Computed values

Compound & Symmetry & Case & Functional & Remark & Result \\
\hline
Cu4In3Sn3 & P3m1 & - & PBEsol & doubtful & density of states within about 0.2 eV of the Fermi level 0.304 states/eV per atom \\
Hf3NbC2Si2 & P3m1 & +4.5% uniaxial strain along [1-100], other dimensions held & r²SCAN & - & density of states within about 0.2 eV of the Fermi level 0.426 states/eV per atom; energy relative to the unstrained cell 23.00 meV/atom; uniaxial stress, positive in tension 10.62 GPa \\
Co3NiAl4 & P3m1 & - & HSE12 & - & density of states within about 0.2 eV of the Fermi level 0.265 states/eV per atom; spin polarisation near the Fermi level -2.71 %; largest spin moment on one atom 2.084 μB \\
Sc6AlGaO2 & Fmmm & - & r2SCAN-L & - & density of states within about 0.2 eV of the Fermi level 0.557 states/eV per atom \\
TaW2Cu & Fm-3m & - & r²SCAN & - & density of states within about 0.2 eV of the Fermi level 0.800 states/eV per atom \\
Mg2CdAuZn4 & Pm & - & PBEsol & doubtful: it relaxed to a cell whose proportions differ from the given one's by over 8% & density of states within about 0.2 eV of the Fermi level 0.374 states/eV per atom \\
Ru4Pd4Ni & I4/mmm & uniaxially strained by +2% along [001] & PBEsol & - & density of states within about 0.2 eV of the Fermi level 1.449 states/eV per atom; energy relative to the unstrained cell 4.353 meV/atom; uniaxial stress, positive in tension 5.243 GPa \\
Hf5Zn3 & P4/mmm & -3% isotropic strain within the (001) plane & OFR2 & doubtful: the k-mesh, or the interpolation on it, may be too coarse & density of states within about 0.2 eV of the Fermi level 0.620 states/eV per atom \\
SrCd3Al2 & P6/mmm & constrained to the SrAg3Al2 lattice & HSE06 & - & density of states within about 0.2 eV of the Fermi level 0.234 states/eV per atom; shear modulus (Hill average) 40.44 GPa; Young's modulus (Hill average) 104.1 GPa; elastic constant C11 130.4 GPa; elastic constant C12 44.90 GPa; elastic constant C13 56.07 GPa \\
MoWGe4 & Cmmm & - & r²SCAN & - & density of states within about 0.2 eV of the Fermi level 0.179 states/eV per atom \\
CoRuCuAl2 & P4mm & [001]–[100] shear strain: +1.8% & r2SCAN+rVV10 & - & density of states within about 0.2 eV of the Fermi level 0.651 states/eV per atom; energy relative to the unstrained cell 1.736 meV/atom; shear stress 2.532 GPa \\
Ag4Au5Mn & P2/m & - & BEEF-vdW & not the ground state & density of states within about 0.2 eV of the Fermi level 0.325 states/eV per atom; spin polarisation near the Fermi level -22.93 %; largest spin moment on one atom 3.997 μB \\
NbIr8 & I4/mmm & - & vdW-DF-C09 & - & density of states within about 0.2 eV of the Fermi level 0.878 states/eV per atom \\
In3AuAl3Ge2 & P-62m & +2.4% isotropic strain within the (10-10) plane & r2SCAN+SOC & - & density of states within about 0.2 eV of the Fermi level 0.351 states/eV per atom \\
Co2PtTiSi2 & P-4m2 & - & LDA & - & density of states within about 0.2 eV of the Fermi level 1.077 states/eV per atom \\
Sr4AuZn3 & Pmm2 & - & SCAN+rVV10 & - & density of states within about 0.2 eV of the Fermi level 0.745 states/eV per atom \\
Ir5Pt & P4/mmm & - & r2SCAN+rVV10 & - & density of states within about 0.2 eV of the Fermi level 0.975 states/eV per atom \\
Cu6Pb & R-3m & - & LDA & - & density of states within about 0.2 eV of the Fermi level 0.284 states/eV per atom \\
Au5In4Bi & P3m1 & - & LDA+SOC & - & density of states within about 0.2 eV of the Fermi level 0.395 states/eV per atom \\
MnFeZn4 & Immm & - & optPBE-vdW & - & density of states within about 0.2 eV of the Fermi level 0.549 states/eV per atom; spin polarisation near the Fermi level -41.53 %; largest spin moment on one atom 3.107 μB \\
Ta5Au & C2/m & - & r2SCAN+SOC & - & density of states within about 0.2 eV of the Fermi level 0.741 states/eV per atom \\
Co3Ni & P-6m2 & -0.5% isotropic strain within the (0001) plane & PBEsol & - & density of states within about 0.2 eV of the Fermi level 0.959 states/eV per atom; mean Fermi velocity 3.053 10⁵ m/s; spin polarisation near the Fermi level -67.75 %; largest spin moment on one atom 1.687 μB \\
TaNbCr2Co2 & Imm2 & - & PBEsol & - & density of states within about 0.2 eV of the Fermi level 1.352 states/eV per atom \\
TaMoRuRh5 & Pmm2 & on the lattice of TaMoRuCo5 & r²SCAN & - & density of states within about 0.2 eV of the Fermi level 0.423 states/eV per atom \\